Calculated properties

Calculations on Cs4P2Se6·4H2O [Pnnm] with r2SCAN shifted to the HSE06 gap yield a refractive index for 589 nm light polarised parallel to the a-axis of 2.01, an index of refraction along b at a wavelength of 589 nm of 2.10 and a refractive index n in the crystallographic c direction at λ = 589 nm of 2.13. With r2SCAN shifted to the HSE06 gap, we obtain for trigonal Ba3CeSn2O9 [P-3m1] a n(E ⊥ c) at 589 nm of 2.04 and a refractive index n in the crystallographic c direction at λ = 589 nm of 2.05. With r²SCAN, we obtain for orthorhombic EuAg5In [Pnma] a small-sphere absorption in water over the 400–700 nm range of 23 μm²/μm³ and a small-sphere absorption in water over the 700–1350 nm range of 3.8 μm²/μm³. With r²SCAN, we obtain for orthorhombic MnInZrSe3 [Cmcm] a number of electrons in occupied 4p states per Se atom of 4.6 and an EF-referenced center of mass of the occupied Se 4p partial DOS of -3.90 eV. Calculations on orthorhombic Ba2AuAl3 [Fmmm] with r²SCAN yield a width of the hyperbolic region of 0.00 eV and an average interband ε₂ between 800 and 2500 nm of 25. With r2SCAN+rVV10, we obtain for orthorhombic BaGa4Te7 [Pmn21] a bulk modulus B0 of 24 GPa. With r²SCAN, we obtain for tetragonal PdSb2O6 [P42/mnm] a B/G ratio of 2.40, a longitudinal sound velocity vL of 6.66 km s⁻¹, a shear-wave speed cs of 3.45 km s⁻¹, a Debye velocity of 3.86 km s⁻¹, a Debye temperature (ΘD) of 502 K and a minimum lattice thermal conductivity of 1.4 W/m·K. With r²SCAN, we obtain for orthorhombic Ba2PdGe3 [Fmmm] a N(EF) of 0.54 per eV per atom. Calculations on BiAs2S4 [P1] with r2SCAN+rVV10 shifted to the HSE06 gap yield a 589 nm refractive index along an indicatrix axis inclined at 43° to b of 3.56, a refractive index n at 20° from [100] (λ = 589 nm) of 3.79 and a n (λ = 589 nm, E at 46° to c) of 4.18. With r²SCAN, we obtain for YAgGa [Imm2] an Ag–Ga nearest-neighbor distance of 2.63 Å, an Y–Ga nearest-neighbor distance of 3.07 Å and an Y–Ag nearest-neighbor distance of 3.11 Å. With r²SCAN, we obtain for monoclinic Sc3GaO [C2/m] an unscreened free-electron (Drude) plasma energy of 2.36 eV, a smallest principal value of unscreened ħω_p of 1.76 eV, a lowest plasmon energy of 13.90 eV, a solar absorptance of an opaque sample of 48 %, a T_vis of a 10 nm film of 30 % and a width of the hyperbolic region of 0.00 eV. Calculations on La6Ru2Au [C2/m] with r²SCAN yield a partial DOS of La 5d states at EF per eV and La atom of 0.87, a partial DOS of La 4f states at EF per eV and La atom of 0.11, a partial DOS of Ru 4d states at EF per eV and Ru atom of 0.42 and a partial DOS of Au 5d states at EF per eV and Au atom of 0.085.